Q: What does EV93 give for tetragonal ordered ZnGe₀.₅Si₀.₅N₂ in I4̄, no. 82 (under biaxial strain of -2% in the (001) plane)?
A: The calculated VBM–CBM gap is 2.92 eV.

Q: What does DFT (PBEsol) give for tetragonal RhIr₃ in P4/mmm, no. 123?
A: The average volume per atom is 13.9 A^3/atom.